Si(100)-(2×1):H (one H per dimer atom), reaction Si-H* + Zr(MeCp)2Me(OMe) → Si-Zr(MeCp)2(OMe)* + CH4 (ligand exchange on a hydrogen-ended surface), 1.18 nm² cell by r2SCAN+rVV10 => length of the new Zr-Si bond in the product 2.99 Å